Calculated properties

Calculations on the perfect a-type screw dislocation in the basal plane of InN (P6<sub>3</sub>mc) (Burgers vector 1/3⟨11-20⟩, line along ⟨11-20⟩, core structure: glide set, reconstructed with a double period, dipole array with cores 17 Å apart) with r²SCAN (remark: this method missed its lab check; a filled level lies in the conduction band, which a lone core would probably empty) yield an E<sub>core</sub> − E<sub>core</sub>(lowest structure in r2SCAN) of 0.161 eV/Å.
With r²SCAN, we obtain for polar orthorhombic (Pca21) ZrO2 with Y on 6.25% of the cation sites, Ti on 3.12% of the cation sites and compensating vacancies on 1.56% of the O sites (stress-free, one quasi-random Zr29Y2TiO63 cell, single domain, axis 1 the long one and 3 along the polarization as counted from fluorite) (remark: not checked against measurements; functionals disagree widely) a piezoelectric tensor element e33 of -1.60 C/m².
Calculations on polar orthorhombic (Pca21) ZrO2 with Ti on 6.25% of the cation sites ((111) film at +2% biaxial strain, one quasi-random Zr30Ti2O64 cell, single domain, axis 1 the long one and 3 along the polarization as counted from fluorite) with PBEsol (remark: not checked against measurements) yield a piezoelectric tensor element e33 of -1.86 C/m², a piezoelectric tensor element e31 of -3.13 C/m², a piezoelectric tensor element e32 of -2.42 C/m², a piezoelectric tensor element e15 of -0.57 C/m² and a piezoelectric tensor element e24 of 0.80 C/m².
Calculations on the reaction N2H4* → 2 NH2* on Ir(111) precovered with 1.9 (MeCp) per nm² (simulation cell of 1.61 nm² in the surface plane) with harmonic transition-state theory on r2SCAN+rVV10//rev-vdW-DF2 (remark: the same calculation in rev-vdW-DF2 missed its lab check on clean surfaces' barriers; any barrier to entering the layer is left out) yield a log10(s<sub>r</sub>) at 300 °C, with s<sub>r</sub> the reactive sticking coefficient without blocking by the layer of 0.0.
Calculations on Cl trapped at a vacancy in Mo (Im-3m) (vacancies in equilibrium, under 1 bar each of HCl and H2, if no compound forms) with RPBE on rescaled r2SCAN geometries (remark: not checked against measurements) yield a log₁₀ c<sub>eq</sub> (dissolved Cl atoms per host atom, T = 100 °C) of -61.2, a log₁₀ c<sub>eq</sub> (dissolved Cl atoms per host atom, T = 400 °C) of -35.7 and a log₁₀ c<sub>eq</sub> (dissolved Cl atoms per host atom, T = 800 °C) of -23.8.
Calculations on F adsorbed on clean RuAl(110), coverage 16.0 nm⁻² (lateral cell area of 1.00 nm²) with r2SCAN+rVV10 (remark: a rebuilt layer, which a real surface needn't reach; from a provisional projection; r2SCAN+rVV10's magnetism here may be an artefact) yield an average F-Al ICOHP for added F bonded to 2 Al (at least one of them more than 0.6 Å above the F) of -4.91 eV and an ICOBI_avg(F–Al) for introduced F bound to 2 Al (the highest of them more than 0.6 Å above that F) of 0.36.
With r2SCAN-D4//ωB97X-D3(BJ), we obtain for the dipolar dissociation (DD) channel e⁻ + CHI → H⁻ + [CI]⁺ + e⁻ (gas phase) (remark: not checked against measurements; a ground state's spin is unsure) a thermochemical onset at 0 K of 11.33 eV.
With r²SCAN, we obtain for a Zn atom (bonded to 4 O at 1.93 to 2.14 Å) in non-crystalline In–Ga–Zn oxide with [In]:[Ga]:[Zn] = 1:1:4 (non-defective cell, melt-quench realization 1) (remark: such values missed their lab check; a learned potential made the glass) a ⁶⁷Zn C_Q of 33.2 MHz and a quadrupolar asymmetry parameter η<sub>Q</sub> of 0.69.
Calculations on one Ne atom on free-standing monolayer 1H-MoS2 with one Mo vacancy with transition-state theory on HSE06-D3(BJ) on r2SCAN+rVV10 geometries (remark: not checked against measurements; rough, by a factor of ten or more; no tunnelling) yield a per-pore rate of crossing the membrane barrier as log₁₀(r/s⁻¹), from the free gas at 25 °C and 1 bar of -31.9 and a per-pore rate of crossing the membrane barrier as log₁₀(r/s⁻¹), from the free gas at 400 °C and 1 bar of -10.7.
Calculations on a surface Ga atom (bonded to 3 O, and to F of the adsorbate; 1.3 Å below the adsorbate-free surface's top heavy atom) beside reacted F2 (split into F (on Ga and Zn) and F (on Ga)) on amorphous InGaZnO<sub>4</sub> bearing 6.9 OH groups per square nanometer (0.86 nm⁻² coverage) with HSE06 ΔSCF on r2SCAN+rVV10 geometries (remark: its lab check passed, but had no case like this; one small patch, and a learned potential made the glass; the surface is metastable, as it has a lower form; other products may be lower) yield a XPS chemical shift of Ga 2p3/2 from the substrate component of 0.83 eV.
With r2SCAN+rVV10, we obtain for an inhibitor layer of chlorotrimethylsilane (bound by SiMe3Cl → SiC3H9* + Cl*) on W (110), bare (lateral cell area: 1.48 nm²) (remark: this method missed its lab check on layers' densities and losses; its electronic state is in doubt) a reaction energy per newly adsorbed molecule as the surface density rises from 0 to 0.7 molecules/nm² of -2.41 eV, a reaction energy per newly adsorbed molecule as the surface density rises from 0.7 to 1.3 molecules/nm² of -2.57 eV, a reaction energy per newly adsorbed molecule as the surface density rises from 1.3 to 2 molecules/nm² of -2.34 eV and a reaction energy per newly adsorbed molecule as the surface density rises from 2 to 2.7 molecules/nm² of -0.45 eV.
Calculations on the gas-phase dissociation InMe(NCO)⁻ → In(NCO) + CH3⁻ with ωB97M-V//ωB97X-D3(BJ) (remark: not checked against measurements) yield an energy change on dissociation at 0 K of 2.85 eV.
With HSE06, we obtain for P<sub>S</sub> in 2H-MoS<sub>2</sub> (P6<sub>3</sub>/mmc) (using elemental reference phases for the atomic chemical potentials) (remark: not checked against measurements) a formation energy ΔE<sub>f</sub> with the Fermi level at the center of the bandgap of 1.14 eV, a stable charge state q at midgap E<sub>F</sub> of -1 e, a formation energy at the VBM for charge state 0 of 1.73 eV and a formation energy at the VBM for charge state -1 of 1.86 eV.
Calculations on CH<sub>2</sub>NH adsorbed on the Al-terminated Al<sub>3</sub>Ta(110) surface with detailed balance with unit sticking on RPBE//rev-vdW-DF2 (remark: the same calculation in rev-vdW-DF2 missed its lab check on binding energies) yield a log10(k<sub>des</sub>/s⁻¹) at 200 °C of 10.0, a log10(k<sub>des</sub>/s⁻¹) at 300 °C of 11.4 and a log10(k<sub>des</sub>/s⁻¹) at 400 °C of 12.3.
With HSE06 on r2SCAN+rVV10 geometries, we obtain for orthorhombic Pca2_1 Hf<sub>0.5</sub>Zr<sub>0.5</sub>O<sub>2</sub> with Al and Ce on 12.5% and 6.25% of the cation sites and compensating V_O on 3.12% of the O sites (zero stress, single Hf<sub>13</sub>Zr<sub>13</sub>Al<sub>4</sub>Ce<sub>2</sub>O<sub>62</sub> SQS, homogeneous polarization switching via Pbcm, O ions crossing the cation planes) a calculated electronic band gap (at the transition state) of 3.03 eV.
Calculations on the nitrogen-on-oxygen substitutional defect in amorphous indium-gallium-zinc oxide (In:Ga:Zn molar ratio of 4:1:1) (charge state -1, nitride ion, bond lengths N–Ga 2.00 Å and N–In 2.14, 2.14 and 2.18 Å) with r²SCAN (remark: a learned potential made the glass) yield a highest harmonic frequency from a partial Hessian of the defect atoms only of 644 1/cm and a Bader partial charge on that nitrogen of -1.56 e.
Calculations on AlCaPt (Pnma) (structure optimized with r2SCAN, axes chosen so that c > a > b) with PBEsol yield a ballistic-limit conductance per cross-sectional area, current crossing the (001) plane of 0.300 ×10¹⁵ S/m², a ballistic-limit conductance per cross-sectional area, current crossing the (100) plane of 0.427 ×10¹⁵ S/m², a ballistic-limit conductance per cross-sectional area, current crossing the (010) plane of 0.613 ×10¹⁵ S/m², a ballistic-limit conductance per cross-sectional area, current crossing the (110) plane of 0.592 ×10¹⁵ S/m², a ballistic-limit conductance per cross-sectional area, current crossing the (101) plane of 0.378 ×10¹⁵ S/m² and a ballistic-limit conductance per cross-sectional area, current crossing the (011) plane of 0.557 ×10¹⁵ S/m².
Calculations on Pca2₁ ZrO<sub>2</sub> ((111) film, ε<sub>xx</sub> = ε<sub>yy</sub> = -2%) with r2SCAN+rVV10 yield a unit-cell volume per cation site of 33.11 Å³, an average polar anion displacement relative to the fluorite structure of 0.304 Å and an average in-plane stress (positive = tensile, negative = compressive) of -8.5 GPa.
With r²SCAN, we obtain for Ti segregated at the Σ9 (114)[1-10] symmetric tilt grain boundary in fcc Cu (substitutional at a Cu site 0.6 Å from the GB plane, one solute per 1.08 nm²) (remark: this method missed its lab check) a solute segregation energy, referenced to a substitutional site in bulk Cu (negative values favour segregation) of 0.08 eV.
Calculations on V<sub>O</sub>-H<sub>i</sub> in zircon-type HfO<sub>4</sub>Si (charge 0, spin 1/2, about Cs symmetry, nucleus: Hf with 7 O at 2.10 to 2.31 Å and 1 H at 2.33 Å, 3.66 Å from the atom with the most spin) with HSE06 (remark: hardly checked against measurements for such a metal; this charge is never the stable one; the orbital term is left out, and may be large; the isotropic part lacks core polarization) yield a principal component of A(¹⁷⁷Hf) with the smallest absolute value of 64.3 MHz, a principal component of A(¹⁷⁷Hf) with the second-largest magnitude of 79.2 MHz and a ¹⁷⁷Hf principal hyperfine coupling constant (largest in magnitude) of 98.5 MHz.
Calculations on an O atom (bonded to 1 In, 1 Ga and 1 Zn at 1.87 to 2.04 Å) in amorphous In-Ga-Zn oxide (In:Ga:Zn = 4:2:3) (defect-free, quenched sample 6) with r2SCAN with semicore states (remark: such values missed their lab check; a learned potential made the glass) yield a ¹⁷O QCC (C_Q) of 5.03 MHz.
With HSE06 on r2SCAN geometries, we obtain for an O atom (bonded to 3 In and 1 Zn at 2.02 to 2.19 Å) in amorphous In-Ga-Zn oxide (In:Ga:Zn = 10:1:1) (defect-free, quenched sample 4) (remark: such values missed their lab check; a learned potential made the glass) a ¹⁷O QCC (C_Q) of -2.61 MHz.
With RPBE on r2SCAN geometries, we obtain for an excess Cu atom in non-crystalline Ta<sub>40</sub>W<sub>35</sub>Si<sub>25</sub> (relaxed from the largest voids, site-averaged) (remark: not checked against measurements; a learned potential made the glass; the glass settled further at some sites) a dissolution energy relative to bulk Cu of 0.49 eV.
Calculations on the reaction HMe-amd* → Me-amd* + H* on CoSi2(111) (HMe-amd: N,N'-dimethylacetamidine, Me-amd: N,N'-dimethylacetamidinate) with non-spin-polarized r2SCAN+rVV10//rev-vdW-DF2 (remark: the same calculation in rev-vdW-DF2 missed its lab check; these minima needn't be the lowest) yield a ΔE‡_fwd relative to the local minimum adjoining the TS on the reactant side of 0.465 eV and a reverse E<sub>a</sub> from the product-side minimum next to the TS of 0.223 eV.
Calculations on the ligand transfer F* + BCl3 → Cl* + BFCl2, which hands Cl to a top Ga atom (originally bonded to 5 F) on GaF3(01-12) at its fivefold site (2.01 nm² cell) with ωB97M-V//r2SCAN+rVV10 (remark: r2SCAN+rVV10 missed its lab check on barriers; a lower path may exist; the saddle may be that of another motion) yield an intrinsic activation energy (relative to the adsorbed reactant) of 0.13 eV, a transition-state energy vs. reactants at infinite separation of -1.00 eV and a backward barrier from the adsorbed product state of 0.07 eV.
With HSE06 ΔSCF, we obtain for a Hf atom (bonded to 6 O at 2.02 to 2.43 Å and 1 F at 2.09 Å; bonded to the added F; 0.7 Å into the amorphous HfO2 from the interface) at an O vacancy with added 2 F (charge 0; 0.8 Å into the amorphous In2O3 from the interface) in a stack of amorphous HfO<sub>2</sub> on an amorphous In<sub>2</sub>O<sub>3</sub> substrate (remark: atoms' shifts narrowly missed their lab check; one small model of the interface; the frozen core made Hf's shifts 21% too large in test molecules) a ΔE<sub>B</sub>(Hf 4f) relative to the same atom in the defect-free system of 0.28 eV.
With PBEsol on HSE06 geometries, we obtain for Mo<sub>i</sub> in monoclinic HfO<sub>2</sub> (P2<sub>1</sub>/c) (q = +1, S = 1/2, approximately C1 symmetry) a combined contribution of all hafnium atoms to the net spin magnetisation of 0.06 electrons, a combined contribution of all molybdenum atoms to the net spin magnetisation of 0.72 electrons and a combined contribution of all oxygen atoms to the net spin magnetisation of 0.22 electrons.
With DD-PBE0 on HSE06 geometries, we obtain for F<sub>O</sub>-V<sub>O</sub> in α-Al<sub>2</sub>O<sub>3</sub> (charge 0, spin 1/2, about C1 symmetry, nucleus: Al with 4 O at 1.84 to 1.97 Å and 1 F at 2.07 Å, 2.62 Å from the atom with the most spin) (remark: the sign means little, as η is near 1) a ²⁷Al C<sub>Q</sub> of -11.4 MHz.
Calculations on the gas-phase reaction TiCp(OMe)3 + H2O → TiCp(OH)(OMe)2 + MeOH with ωB97M-V//PBE0-D3(BJ) (remark: not checked against measurements; the barrier from the reactants' complex may be much higher) yield a one-step barrier height in enthalpy at 298 K with respect to the free reactants of 26.3 kJ mol⁻¹, a single-step activation free energy from separated reactants at 298 K and 1 bar of 79 kJ mol⁻¹, a single-step activation free energy from separated reactants at 500 K and 1 bar of 113 kJ mol⁻¹ and a single-step activation free energy from separated reactants at 700 K and 1 bar of 146 kJ mol⁻¹.
With r2SCAN+rVV10 on rev-vdW-DF2 geometries, we obtain for an ordered monolayer of the thiol C18H38S (R-SH → RS* + H*, R = octadecyl, H* on a surface anion) on bare rutile SnO2(110) (2.33 molecules per nm², 1 per cell) (remark: not checked against measurements; sensitive to the slab's thickness) a grafting energy per molecule from the vapour onto the ungrafted surface (favourable when negative) of -3.67 eV.
With r2SCAN ΔSCF on r2SCAN+rVV10 geometries, we obtain for a Ga atom (in CH5GaN; bonded to N and C, and to 2 N of the surface) of the adsorbed product of the step N-GaMe2* + NH3 → N-GaMe(NH2)* + CH4 (earlier: GaMe3 binds at N-H and loses Me as CH4) on (0001)-oriented β-Si<sub>3</sub>N<sub>4</sub> with surface concentrations of 6.0 × 10¹⁴ NH<sub>2</sub>/cm² and 6.0 × 10¹⁴ NH/cm² (0.67 nm⁻² coverage) (remark: its lab check passed, but had no case like this; its calibration, in a metal, may not carry over; the product may have lower forms) a Ga 2p3/2 binding energy (referenced to the vacuum level of the adsorbate-free surface, calibrated to one measured line) of 1120.74 eV.
Calculations on the gas-phase dissociative ionization e⁻ + c-C4F8 → c-C4F7 + F⁺ + 2 e⁻ (parent molecule: octafluorocyclobutane) with ωB97M-V//ωB97X-D3(BJ) yield a thermochemical onset at 0 K of 22.30 eV.